DFT results

At the HISS level, O on N's site with added H near the interface of pseudomorphic Al0.25Ga0.75N on GaN(0001) (3.4 Å into the Al0.25Ga0.75N from interface 1, the Ga face, (0001), of GaN against Al0.25Ga0.75N) (remark: one site in one model; shallow levels aren't counted; its depth differs with its charge) shows a thermodynamically stable charge state for EF at the GaN valence band maximum of 2 e and an equilibrium charge state with EF at the conduction band edge of GaN of 0.00 e.
According to HISS, an N dangling bond (backed by two Si) with added F near the interface of Si3N4 on the polar faces of GaN (5.4 Å into the amorphous Si3N4 from interface 1, the Ga face, (0001), of GaN against Si3N4) (remark: one site in one model; shallow levels aren't counted; a lower structure may be missing; the passivant doesn't stay bonded at the defect; the defect moves or rebonds away from this site; a nearby site is lower; a lower state of another sort isn't counted) has a thermodynamically stable charge state for EF at the GaN valence band maximum of 0.00 e and an equilibrium charge state with EF at the conduction band edge of GaN of -2 e.
According to HSE06 hybrid DFT, an O vacancy with added H near the Al2O3/GaN(0001) interface (1.1 Å into the amorphous Al2O3 from interface 2, the N face, (000-1), of GaN against Al2O3) (remark: one site in one model; shallow levels aren't counted; the passivant doesn't stay bonded at the defect; the defect moves or rebonds away from this site; includes a wider rearrangement of the stack; its depth differs with its charge) has a thermodynamically stable charge state for EF at the GaN valence band maximum of 3 e and an equilibrium charge state with EF at the conduction band edge of GaN of 1 e.